formula & space group & system & theory & remark & result & experimental value \\
\hline
Al$_{5}$PAs$_{4}$ & No. 44 & (1 0 0) face, 6.0 Å slab & PBEsol & - & average distance from each atom to its closest neighbor 2.411 angstrom; film thickness measured between the outermost atomic centers 4.498 angstrom; shortest interatomic distance 2.331 angstrom & - \\
TiMoN$_{2}$ & No. 194 & W replacing Mo, substitution level 1/8 & r2SCAN+SOC & - & DOS near E$_{F}$ (about ±0.4 eV) 0.517 states/eV per atom & - \\
MgCdTe2 & P3m1 & neutral Cd vacancy, 36-atom cell & PBEsol & doubtful & net spin magnetic moment per cell 0.229 μB; largest atomic spin magnetic moment 0.026 μB & - \\
W$_{2}$MoSi$_{6}$ & No. 21 & (0 0 1) face, 19.9 Å slab & PBE & - & average distance from each atom to its closest neighbor 2.528 angstrom; film thickness measured between the outermost atomic centers 17.81 angstrom; shortest interatomic distance 2.441 angstrom & - \\
InGa$_{3}$N$_{4}$ & No. 156 & Fe replacing Ga (site 3 of 3), substitution level 1/12 & MACE-MPA-0 (machine-learned potential) & - & substitutional energy 2.40 eV & - \\
WMoSe$_{2}$Te$_{2}$ & No. 156 & neutral Cu interstitial, relative to the pure elements, supercell of 24 atoms & SevenNet-0+D3(BJ) (machine-learned potential) & - & defect formation enthalpy ΔH$_{f}$ 0.88 eV & - \\
In$_{2}$GaAlN$_{4}$ & No. 82 & Si replacing In (site 2 of 2), substitution level 1/8 & PBEsol & - & substitutional energy -1.28 eV & - \\
Pt2SSe3 & P3m1 & Te substituting for Se (site 1 of 3), 1 in 12 & r2SCAN & - & DOS near E$_{F}$ (about ±0.4 eV) 0.207 states/eV per atom & - \\
Al$_{2}$PAs & No. 156 & - & HSEsol & - & calculated smallest direct gap 2.572 eV & - \\
fcc Au & - & (0 0 1) face, 6.2 Å slab & r2SCAN & doubtful: it includes the strain energy of another functional's geometry & surface energy γ 1.08 J/m2 & Au (Fm-3m): mean surface energy 1.39 J/m² (at the melting point) \\
Pt2Mo-type VNi$_{2}$ & - & (1 0 0) face, 5.0 Å slab & PBEsol & - & calculated VBM–CBM gap 0.00 eV & - \\
Ti$_{2}$SiGe & No. 12 & (0 1 0) face, 7.3 Å slab & PBEsol & - & DOS near E$_{F}$ (about ±0.2 eV) 0.742 states/eV per atom & - \\
InGa$_{3}$Se$_{4}$ & No. 8 & - & PET-OMat-S+D3(BJ) (machine-learned potential) & - & average volume per atom 25.7 Å^3/atom & - \\
1T-HfSe2 & P-3m1 & sheet, 2 layers & LDA & - & electron affinity (EA) 5.31 eV & - \\
In$_{2}$AlPAs$_{2}$ & No. 8 & - & PBE & - & wavenumber of the lowest-lying optical phonon at the Brillouin zone centre (negative if imaginary) 59.37 cm-1 & - \\
WO$_{2}$ & No. 160 & 2D sheet, 2L & HSE06@PBE & - & VBM depth below vacuum 6.61 eV & - \\
Ta2NbWMo2 & Cmm2 & - & r2SCAN & - & lattice parameter a 3.218 angstrom; lattice parameter b 4.631 angstrom; unit cell dimension c 13.46 angstrom & - \\
HfTiO$_{4}$ & No. 119 & Bi replacing Ti, substitution level 1/5 & WC & - & calculated largest E$_{g}$ near the Fermi energy 1.320 eV; calculated HOMO-LUMO energy gap ΔE$_{HL}$ 0.143 eV & HfTiO4 (orthorhombic, Pbcn): optical gap 3.42 eV (film, as deposited, indirect allowed transition, XPS Hf:Ti 0.48:0.52, optical absorption) \\
In$_{2}$PSb & No. 156 & (11$\bar{2}$0) face, 8.9 Å slab & PBE & - & surface energy γ 0.29 J/m2 & - \\
Zr4CN3 & Pm-3m & - & AM05 & - & average volume per atom 12.1 Å^3/atom & - \\
MgZnO$_{2}$ & No. 8 & In replacing Mg (site 2 of 3), substitution level 1/6 & PBEsol & - & lattice parameter a 17.00 angstrom; lattice parameter b 3.303 angstrom; unit cell dimension c 5.257 angstrom; ⟨d⟩ from the doped site to its 4 NNs 2.111 angstrom; change in average atomic volume 3.669 % & - \\
Hf3As2S3 & P-62m & (10-10) surface, 18.6 Å film & PBE & - & surface energy γ 1.33 J/m2 & - \\
In$_{4}$GaAlN$_{6}$ & No. 8 & (0 1 0) face, 15.3 Å slab & PBEsol & - & VBM depth below vacuum 5.28 eV & - \\
Co$_{2}$NiCu & No. 25 & - & SevenNet-0 (machine-learned potential) & - & VRH shear modulus G 60.19 GPa; E$_{VRH}$ 163.0 GPa; Poisson's ratio (Hill) 0.354 & - \\